Simulation summary

compound & space group & case & theory & computed band gap [eV] & expt. \\
\hline
yttrium tantalate (YTaO4) & P-4m2 & in the InTaO4 lattice & HSE06@PBE & 4.44 & unstrained YTaO4 (phase not stated): optical gap = 5.2 eV (luminescence excitation spectrum) \\
GeSi9 & I-4 & - & HSEsol & 1.07 & - \\
ZrNb2N3 & Immm & - & PBE & 0.00 & - \\
magnesium titanate (MgTiO3) & R-3 & in the MgSnO3 lattice & LDA & 3.46 & unstrained MgTiO3 (geikielite, R-3): band gap = 3.7 eV \\
WMoSi4 & C2/m & -2% biaxial strain in the (001) plane & PBE & 0.00 & - \\
sodium lanthanum titanate (NaLaTi2O6) & P4/mmm & - & r2SCAN & 2.51 & - \\
HZO (HfZrO4) & P-4m2 & (001)-plane biaxial strain: +1.6% & GW (G0W0 from LDA) & 5.70 & - \\
Mo3VS8 & Imm2 & - & r2SCAN+rVV10 & 0.00 & - \\